Compound, Space group, Theory, Result, measured
RuRe2B, "C2/m, No. 12", DFT (r2SCAN), net moment 0.00 μB per atom, -
LuGaF6, Fm-3m, DFT (r2SCAN), "electronic permittivity 2.00; lowest optical vibration at Γ -35 cm⁻¹; highest vibration at Γ, with the longitudinal shift 664 cm⁻¹", -
K2SiO3 (potassium metasilicate), "Cmcm, No. 63", r2SCAN+rVV10, energy of formation -2.56 eV per atom, "K2SiO3 (phase not stated): formation enthalpy = -1548.1 kJ/mol (single crystal, 298.15 K, HF solution calorimetry)"
Hg2CuS2I, "Cmc21, No. 36", DFT (r2SCAN), energy of formation -0.26 eV per atom, -
Ru2LaAs2, "I4/mmm, No. 139", DFT (r2SCAN), resistivity at 300 K 85.2 μΩ cm, -
Ba2S3, "Ibam, No. 72", hybrid DFT (HSE06), calculated least direct gap 3.03 eV, -
Heusler InHfAu2, -, DFT (r2SCAN), energy of formation -0.44 eV per atom, -
CsPt4P2, Cmmm, "r2SCAN, from the Fermi surface", mean plasma frequency 3.01 eV, -